Calculated properties

crystal  symmetry  functional  ΔE_f [eV per atom]
Na2PtF6  Fm-3m  PET-MAD-S 1.6 (machine-learned potential)  -2.22
In2GeF4  I4/mmm  r2SCAN+rVV10  -1.90
CaMoB4  P6/mmm  PBEsol  -0.41
Mg3Zn3GeO8  C2/m  r²SCAN  -2.19